bare Cu(111), reaction CoCp(CO)2 → Co(C5H5)(CO)* + CO* (CoCp(CO)2 = dicarbonyl(cyclopentadienyl)cobalt) at a full inhibitor layer of acetylacetone (enol) (bound by Hacac → C5H7O2* + ½ H2; 2.7 per nm²), 1.48 nm² cell, gas at 10 Pa; transition-state theory on rev-vdW-DF2//r2SCAN+rVV10 (remark: not checked against measurements; a higher saddle may lie on the way; the inhibitors move aside, over an unknown barrier; with estimated vibrations); Arrhenius activation energy of the reaction from the adsorbed state (250 °C) 0.34 eV; log10 of the rate constant of the reaction from the adsorbed state in s⁻¹ (250 °C) 9.8; log10 of the reverse rate constant in s⁻¹ (250 °C) 9.5; log10 of the forward rate per site in s⁻¹, ignoring the reverse reaction (250 °C) -0.7
OH-terminated amorphous HfO2 (6.7 OH nm⁻²), reaction O-H* + Hf(OiPr)4 → O-Hf(OiPr)3* + iPrOH (Hf(OiPr)4 = tetraisopropoxohafnium), A = 2.39 nm², P = 10 Pa; transition-state theory on HSE06-D3(BJ)//r2SCAN+rVV10 (remark: r2SCAN+rVV10 missed its lab check on sticking probabilities; one patch of a glass that a learned potential made); Arrhenius activation energy of the reaction from the adsorbed state (250 °C) 0.75 eV; log10 of the rate constant of the reaction from the adsorbed state in s⁻¹ (250 °C) 5.5; log10 of the reverse rate constant in s⁻¹ (250 °C) 12.8; log10 of the reaction probability per collision (250 °C) 0.0